Simulation summary

At the optB88-vdW//rev-vdW-DF2 level, the reaction Al(C2H5)3* → Al(C2H5)2* + C2H5* on Al-terminated θ-CuAl2(001) precovered with 1.1 iPr-amd per nm² (1.83 nm² cell, iPr-amd: N,N'-diisopropylacetamidinate) (remark: the same calculation in rev-vdW-DF2 missed its lab check on clean surfaces' barriers; no saddle was found on the path) shows an apparent barrier along the proposed path, referenced to the gas-phase reactant of -1.28 eV. According to RPBE//rev-vdW-DF2, the decomposition of adsorbed WF$_6$ to adsorbed WF$_5$ and adsorbed F on silicon-terminated tetragonal WSi$_2$(112) with 14.5 preadsorbed fluorine atoms per square nanometer (surface cell area 1.24 nm²) (remark: the barrier may be too high, as the path starts above the reactants' lowest state; the surface itself rearranges; counts from the reactant's rearranged layer; the top may be too high, as its layer is in a higher form than the reactant's; may include a further rebuilding of the surface; no saddle, and the path may rise further) has an apparent barrier along the proposed path, referenced to the gas-phase reactant of 1.27 eV. At the RPBE//rev-vdW-DF2 level, RhCl(PF3)2(a) → RhCl(PF3)(a) + PF3(a) on silicon-precovered rhodium (211) at 4.5 Si nm⁻² (periodic surface cell of 1.78 square nanometres) (remark: no saddle, as the path falls straight to the products; further bonds break past the saddle) shows an apparent barrier along the proposed path, referenced to the gas-phase reactant of -2.25 eV. At the rev-vdW-DF2 level, Si$_3$H$_8$(ads) → SiH$_3$SiH$_2$SiH$_2$(ads) + H(ads) on NbSi$_2$(10$\bar{1}$2) (Si termination, I precoverage 5.2 nm⁻²) (surface cell area 1.53 nm²) (remark: this method missed its lab check on clean surfaces' barriers; the surface itself rearranges; the layer rearranges into a higher form than its reference, and a lower one may exist; any barrier to entering the layer is left out; no saddle, as the path falls straight to the products) shows an apparent barrier along the proposed path, referenced to the gas-phase reactant of -0.46 eV. At the rev-vdW-DF2 level, the elementary step MoO$_2$Cl$_2$* → MoOCl$_2$* + O* on NH-covered Mo(321) with 12.6 preadsorbed NH per nm² (surface cell area 1.11 nm²) (remark: this method missed its lab check on clean surfaces' barriers; the barrier may be far too high, as the path may not begin at the reactant's lowest pose; the layer rearranges into a higher form than its reference, and a lower one may exist; the barrier may be far too high, as the top wasn't joined to the reactant; no saddle, as the path falls straight to the products) shows an apparent barrier along the proposed path, referenced to the gas-phase reactant of -2.78 eV. At the RPBE//rev-vdW-DF2 level, the reaction Co(tmeda)Cl2* → Co(tmeda)Cl* + Cl* on Co(0001) (tmeda: tetramethylethylenediamine) (remark: the path may not begin at the reactant's pose; it probably has a faster way to split; no saddle was found on the path; further bonds break past the saddle) shows an apparent barrier along the proposed path, referenced to the gas-phase reactant of -0.56 eV. According to optB88-vdW//rev-vdW-DF2, the reaction Al(Me-amd)I2* → Al(Me-amd)I* + I* on Al-terminated NiAl(100) (Me-amd: N,N'-dimethylacetamidinate) (remark: the same calculation in rev-vdW-DF2 missed its lab check; close to its periodic image, so may depend on the cell's size; no saddle was found on the path) has an apparent barrier along the proposed path, referenced to the gas-phase reactant of -3.62 eV. According to rev-vdW-DF2, the elementary step IrH(PF$_3$)$_4$* → Ir(PF$_3$)$_4$* + H* on PF$_3$-covered Ir(111) with 1.9 preadsorbed PF$_3$ per nm² (surface cell area 1.61 nm²) (remark: this method missed its lab check on clean surfaces' barriers; any barrier to entering the layer is left out; no saddle, as the path falls straight to the products; further bonds break past the saddle) has an apparent barrier along the proposed path, referenced to the gas-phase reactant of -0.56 eV.